palladium nickel platinum silicide (Pd2NiPtSi2) [P2_1/m], 4 + 4 superlattice
functional: DFT (r2SCAN)
mean bond length at the Ni site for 8-fold coordination: 2.425 Å
mean bond length at the Pt site for 8-fold coordination: 2.551 Å